According to BLYP, ordered Mg0.5Zn0.5SiN2 (Pc, #7) has an enthalpy of mixing ΔH_mix from the Pna21 end members ZnSiN2 and MgSiN2 of -4.532 meV/atom.